When C2 Mo1 V2 [R-3m, rhombohedral] is calculated with HSE06, the ΔHf is -0.38 eV atom⁻¹. When Lu2Al2GaN5 [R-3m] (-2.4% uniaxial strain along [1-100]) is calculated with PBEsol (remark: without LO-TO splitting), the highest Γ-point phonon frequency is 718 cm⁻¹.